Simulation summary

crystal	symmetry	case	functional	remark	result
gaseous [InBr3]2	-	name: indium tribromide dimer	binary-encounter-Bethe (BEB) theory on G0W0 levels//ωB97X-D3(BJ)	not checked against measurements	electron-impact ionisation rate coefficient for Maxwellian electrons at kT = 2 eV 8.7e-16 m³/s; electron-impact ionisation rate coefficient for Maxwellian electrons at kT = 3 eV 7.7e-15 m³/s; electron-impact ionisation rate coefficient for Maxwellian electrons at kT = 5 eV 5e-14 m³/s; electron-impact ionisation rate coefficient for Maxwellian electrons at kT = 10 eV 2.5e-13 m³/s
amorphous In-Ga-Zn oxide (In:Ga:Zn = 3:1:1)	-	In atom (bonded to 6 O at 2.12 to 2.53 Å), defect-free, quenched sample 7	DFT-r2SCAN	such values missed their lab check, which had only other elements; a learned potential made the glass	C_Q (e²qQ/h) of ¹¹⁵In 215 MHz; η<sub>Q</sub> 0.68
wurtzite GaN	P63mc	Al on Ga's site next to F on N's site, charge +1, spin 1/2, about Cs symmetry, nucleus: N with 4 Ga at 1.94 to 1.95 Å, 1.94 Å from the atom with the most spin, mean of 2 alike	PBEsol on HSE06 geometries	this charge is never the stable one; the sign means little, as η is near 1	C<sub>Q</sub>(¹⁴N) 0.26 MHz
trinickel silicide	Pm-3m	Ti diffusing by the vacancy mechanism, on Ni's site, paired with a vacancy of Ni	PBEsol on r²SCAN geometries	the same calculation in r2SCAN missed its lab check; an upper bound	extrinsic diffusion activation energy (fixed vacancy concentration) 0.95 eV
reaction Sc(Me-amd)Cp2* → Sc(CH3NC(CH3)NCH2)Cp2* + H* on Sc/Si-terminated ScSi(010) (axes c < a < b)	-	Me-amd: N,N'-dimethylacetamidinate	harmonic transition-state theory on rev-vdW-DF2	this method missed its lab check on barriers; further bonds break past the saddle	log10 of the reaction probability per incident gas molecule at 300 °C 0.0
amorphous indium gallium zinc oxide with an atomic ratio of In:Ga:Zn = 3:2:1	-	O atom (bonded to 1 Ga and 2 Zn; 3.19 Å from the defect) at interstitial H (charge -1; as a hydroxyl; nearest metals In at 2.4 Å, Zn at 2.4 Å, In at 2.5 Å, Ga at 2.6 Å and In at 3.1 Å)	HSE06 on r²SCAN geometries	such values missed their lab check; a learned potential made the glass; metals trap two of the electrons, and in HSE06 such forms are almost never as stable as charge +1; the sign means little, as η is near 1	oxygen-17 quadrupolar coupling C_Q 4.30 MHz
SiO<sub>2</sub>(101) (α-cristobalite, 4.9 single silanols/nm²)	-	band of the bend of OH bonded to Si (mixed with the Si-O stretch of OH bonded to Si; 3 modes per cell) at the reacting site after the step O-HfCl3* + O → O-HfOCl2* + Cl (earlier: HfCl4 binds at O-H and loses Cl as HCl), 1.6 nm² cell	rev-vdW-DF2	such values missed their lab check in r2SCAN+rVV10; the product may have lower forms	intensity-weighted harmonic frequency ΣI_iω_i/ΣI_i 895 cm-1
amorphous In-Zn oxide (In:Zn = 2:1)	-	Zn atom (bonded to 4 O; 3.65 Å from the defect) (the higher in coupling of 2 such) at an O vacancy (charge +2; the missing O was bonded to 1 In and 3 Zn; nearest metals Zn at 1.9 Å, Zn at 2.3 Å, Zn at 2.4 Å, In at 2.5 Å and In at 3.3 Å)	HSE06 on r²SCAN geometries	such values missed their lab check; a learned potential made the glass	nuclear quadrupole coupling constant C_Q of ⁶⁷Zn 15.1 MHz
cyclopentadienyl formation on Cu(111) via cyclo[CH(O)CHCHCHCH]* → C5H5* + O*	-	-	harmonic transition-state theory on optB88-vdW//rev-vdW-DF2	the same calculation in rev-vdW-DF2 missed its lab check on barriers	base-10 logarithm of the forward reaction rate constant in s⁻¹ at 200 °C 9.8; base-10 logarithm of the forward reaction rate constant in s⁻¹ at 300 °C 10.5; base-10 logarithm of the forward reaction rate constant in s⁻¹ at 400 °C 11.0; common logarithm of the rate constant of the back reaction in s⁻¹ per site, at 300 °C and unit coverages 4.2
reaction SiH<sub>2</sub>Cl<sub>2</sub>* → SiH<sub>2</sub>Cl* + Cl* on Si-terminated IrSi(011) (axes b < a < c) precovered with 5.1 F per nm²	-	1.57 nm² cell	RPBE//rev-vdW-DF2	only an estimate, as no saddle converged; the clean surface's value is doubtful; it binds differently on the clean surface	transition-state destabilization relative to the clean surface, both energies referenced to the gas (positive = less stable) 1.05 eV
amorphous indium gallium zinc oxide with an atomic ratio of In:Ga:Zn = 2:1:2	-	Zn atom (bonded to 4 O; 2.88 Å from the defect) at an O vacancy (charge 0; the missing O was bonded to 2 In and 2 Ga; nearest metals In at 1.9 Å, Ga at 2.1 Å, Ga at 2.2 Å, In at 2.4 Å and Zn at 2.9 Å)	LAK on r²SCAN geometries	such values missed their lab check; a learned potential made the glass; it may ionize in a larger cell	nuclear quadrupole coupling constant C_Q of ⁶⁷Zn 29.7 MHz
a-ZnSnO<sub>3</sub>	-	reaction Sn-O + H2 → Sn-H + H-O of one molecule with one Sn-O bond, at one 2.18 Å bond picked as typical, with the attacked Sn bonded to 6 O, and the leaving O to 1 Zn and 2 Sn at angles of 96° and 118° to the bond	r²SCAN+rVV10	a learned potential made the glass; reducing the cations instead may be far more favourable; the molecule falls apart with no barrier	ZPE correction to the reaction energy (from the gas-phase molecule and pristine glass) 0.27 eV
Si vacancy near the Al<sub>2</sub>O<sub>3</sub>/Si(001) interface	-	4.6 Å into the Si from interface 2, the lower (001) face of Si against Al2O3, at a site bonded to 4 Si	DFT-HSE06	one site in one model; one charge is only metastable; this method missed its lab check	energy of the +2/+1 charge transition level above the valence-band maximum of silicon -0.29 eV; distance of the (+2/+1) trap level below E<sub>C</sub> of Si 1.41 eV; +2/+1 CTL referenced to the VBM of amorphous Al<sub>2</sub>O<sub>3</sub> 3.13 eV; E<sub>c</sub> − E(+2/+1), amorphous Al<sub>2</sub>O<sub>3</sub> 2.31 eV
3C-carborundum	-	Au<sub>Si</sub>, 3C polytype, charge +1, spin 1, about C1 symmetry, nucleus: C with 4 Si at 1.88 to 1.89 Å, 5.48 Å from the atom with the most spin, mean of 2 alike	r²SCAN on HSE06 geometries	the ground state is unsure	net spin within the atom's Voronoi cell 0.040 electrons
bare Ni(100)	-	etch step CF4(g) → CF3 (on 3 Ni) + F (on 2 Ni) (CF4 breaking its C-F bond), 0.96 nm² cell	r²SCAN+rVV10	-	interatomic F-C distance in the activated complex (bond cleaved by the reaction) 1.94 angstrom; lower bound on ν‡, the imaginary frequency at the saddle point 365 cm-1
hydroxylated m-HfO<sub>2</sub>(-111) with 2.3 terminal and 2.3 bridging OH groups per nm²	-	band of the O-H stretch of hydrogen-bonded OH bonded to two Hf (one mode per cell) at the reacting site before the step O-H* + InMe3 → O-InMe2* + CH4, 1.3 nm² cell	r²SCAN+rVV10	such values missed their lab check in r2SCAN+rVV10; rough for a hydrogen-bonded group	anharmonic wavenumber ν̃_anh (Morse approximation) 2813 cm-1
dicobalt silicide	Pnma	randomly placed Si vacancies, 3.1 per 100 lattice sites, or 9% of the Si sites, begun with parallel moments, atoms at rest, averaged over directions, two spin channels in parallel	r²SCAN + Kubo-Greenwood on PBEsol geometries	may be somewhat high, as the method gives the perfect crystal a resistivity too; spin mixing could raise it; unreliable and perhaps mostly an artifact, as the method gives even the perfect crystal a sizable resistivity; the host has few or slow carriers, so it may be off severalfold; any ferromagnetism of this host is weak, and may not be real; this functional tends to overestimate metals' moments	ρ<sub>0</sub> 78.1 μΩ·cm; concentration-normalised residual resistivity of the defects 25 μΩ cm per % of sites
gas-phase ligand exchange Rh(acac)(cod) + AlI3 → Rh(cod)I + Al(acac)I2	-	acac: acetylacetonate, cod: 1,5-cyclooctadiene	transition-state theory with Eckart tunneling on PBE0-D3(BJ)//ωB97X-D3(BJ)	not checked against measurements; a far lower saddle may exist; overstated, as the saddle lies below the reactants; another path may be far faster	log10(k<sub>∞</sub>/cm³ molecule⁻¹ s⁻¹) at 100 °C -10.9; log10(k<sub>∞</sub>/cm³ molecule⁻¹ s⁻¹) at 200 °C -12.0; log10(k<sub>∞</sub>/cm³ molecule⁻¹ s⁻¹) at 300 °C -12.8; log10(k<sub>∞</sub>/cm³ molecule⁻¹ s⁻¹) at 400 °C -13.3
amorphous indium gallium zinc oxide with an atomic ratio of In:Ga:Zn = 2:3:1	-	Zn atom (bonded to 4 O at 1.95 to 2.05 Å), defect-free, quenched sample 7	DFT-r2SCAN	such values missed their lab check; a learned potential made the glass	nuclear quadrupole coupling constant C_Q of ⁶⁷Zn -11.4 MHz; η<sub>Q</sub> 0.58
CHCHCCHCH adspecies on the Al termination of NiAl(100)	-	-	rev-vdW-DF2	this method missed its lab check	E<sub>f</sub> (vs. CH<sub>4</sub>(g), H<sub>2</sub>(g)) 3.69 eV
zinc-blende cadmium(II) telluride	F-43m	Si<sub>Cd</sub>, with the pure elements as reservoirs	r²SCAN+rVV10 with HSE06 band edges	not checked against measurements	defect formation enthalpy with the Fermi energy at midgap 2.22 eV; favoured charge state with the Fermi energy at the middle of the band gap 2 e
an uncharged 180° domain wall in an SnS-type monolayer of SnGeSe2 (Ge and Se above, Sn and Se below)	-	started on a row with an upper metal, two walls per 10 cells	DFT-PBEsol	not checked against measurements; the wall may be at a saddle, and functionals differ widely	domain wall energy (negative if stripe domains are favored) 30.03 meV/Å; wall width from the steepest gradient between rows 7.7 angstrom; polar displacement ratio u<sub>max</sub>/u<sub>0</sub> (peak between walls over uniform layer) 0.98
monolayer α-In<sub>2</sub>Se<sub>3</sub>-type GaInTe<sub>3</sub> whose planes run Te, Ga, Te, In, Te from the bottom	-	the polar form is the one with its fourfold metal below, in the reversed form with its fourfold metal above, on the polar form's lattice	DFT (LDA)	not checked against measurements; the reversed form is unstable	electric potential of the vacuum above relative to the vacuum below 0.762 V
perovskite SrTiO3 with 2 Bi for Sr and 2 Sc for Ti in 8 formula units	-	one quasi-random cell, stress-free, space group Cc, pseudocubic axes a ≤ b ≤ c, single domain at 0 K and fixed strain	r²SCAN+rVV10 with PBEsol's Born charges and ε∞	this method missed its lab check; the cell is polar, so this may be a frozen ferroelectric's response; omits the quantum motion that keeps real SrTiO3 non-polar	lowest principal static dielectric constant 31.4; second-largest principal static dielectric constant 48.0; largest principal static dielectric constant 105
clean iridium (111) surface	-	ordered monolayer of the phosphonic acid C11H25O4P (R-PO(OH)2 → RPO3H* + ½ H2, R = 11-hydroxyundecyl)	r²SCAN+rVV10 on rev-vdW-DF2 geometries	not checked against measurements; a thicker slab probably binds a little more strongly; a small difference, which magnifies errors	incremental reaction energy per added molecule (3.93 → 4.49 nm⁻², negative if exothermic) -2.0 eV; incremental reaction energy per added molecule (4.49 → 5.24 nm⁻², negative if exothermic) -2.2 eV
amorphous indium gallium zinc oxide with an atomic ratio of In:Ga:Zn = 5:1:6	-	O atom (bonded to 4 In; to 3 In without the defect; 3.01 Å from the defect) at interstitial H (charge -1; as H on metal; nearest metals In at 1.8 Å, In at 1.9 Å, In at 2.8 Å, Ga at 3.1 Å and In at 3.5 Å)	LAK on r²SCAN geometries	such values missed their lab check; a learned potential made the glass; usually not the lowest form at this charge; includes a lasting rearrangement of the glass	oxygen-17 quadrupolar coupling C_Q -2.80 MHz
aqueous cleavage of the Ge-Ge bond of Ge(OH)-Ge at a corner of a ten-atom cage cut from germanium and capped with H, as on a (111) face (a cluster model of germanium) by F⁻	-	3 further explicit waters, etchant at 1 mol/L, direct path with no adduct	LC-ωPBE-D3(BJ)/SMD//B3LYP-D4	this method missed its lab check; ωB97M-V's barriers for Ge and SiGe are far above those from measured etch rates	largest free energy barrier at 25 °C measured from the reactants or any preceding minimum 158.5 kJ mol⁻¹; log10 of the reaction rate per bond in 1/s from the Eyring equation at 25 °C with 1 M etchant -15.0
InGaZnO4	P2/m	Li on Zn's site next to Sn on Ga's site, Ga and Zn ordered in rows, charge +1, spin 1/2, about C1 symmetry, nucleus: Ga with 5 O at 1.86 to 2.10 Å, 1.98 Å from the atom with the most spin	PBEsol on HSE06 geometries	-	⁶⁹Ga quadrupolar coupling constant C<sub>Q</sub> 16.4 MHz; net spin within the atom's Voronoi cell -0.006 electrons
Si–Ge bond scission in Si(GeH<sub>3</sub>)<sub>3</sub>-GeH<sub>3</sub>, a molecular model of SiGe, via acidic hydrolysis with H<sub>3</sub>O⁺ in water	-	3 further explicit waters, etchant at 1 mol/L, direct path with no adduct	ωB97M-V/SMD//B3LYP-D4	this method missed its lab check; the change with temperature is unreliable; probably too high, as the hydronium must stay beside the bond; ωB97M-V's barriers for Ge and SiGe are far above those from measured etch rates	largest free energy barrier at 80 °C measured from the reactants or any preceding minimum 200.3 kJ mol⁻¹; log10 of the reaction rate per bond in 1/s from the Eyring equation at 80 °C with 1 M etchant -16.8; largest free energy barrier at 160 °C measured from the reactants or any preceding minimum 216.5 kJ mol⁻¹; log10 of the reaction rate per bond in 1/s from the Eyring equation at 160 °C with 1 M etchant -13.2
wurtzite ZnO	P63mc	Al on Zn's site next to Sn on Zn's site, charge +1, Cs symmetry, local vibrational mode: the 7th highest of 7, in a phonon gap	DFT-r2SCAN	the structure may be metastable in r2SCAN	fraction of the mode's kinetic energy on a nearby O atom 0.03; polar angle θ of the displacement relative to c (defect Al) 21 degrees
AlH(CH<sub>3</sub>)<sub>2</sub>(ads) → AlH(CH<sub>3</sub>)(ads) + CH<sub>3</sub>(ads) on Al<sub>3</sub>Ta(110) (Al termination, I precoverage 5.7 nm⁻²)	-	1.4 nm² cell	RPBE//rev-vdW-DF2	an adsorbed state may be short-lived; the layer rearranges into a higher form than its reference, and a lower one may exist; only an estimate, as no saddle converged; further bonds break past the saddle	energy barrier for the surface reaction from the adsorbed initial state 0.62 eV
In-Ga-O in the amorphous phase (In:Ga at. ratio 2:1)	-	O atom (bonded to 4 In; 3.52 Å from the defect) at an O vacancy (charge 0; the missing O was bonded to 2 In and 1 Ga; nearest metals In at 1.6 Å, Ga at 1.7 Å, In at 2.6 Å, In at 3.3 Å and In at 3.6 Å)	HSE06 on r²SCAN geometries	such values missed their lab check; a learned potential made the glass	oxygen-17 quadrupolar coupling C_Q -3.00 MHz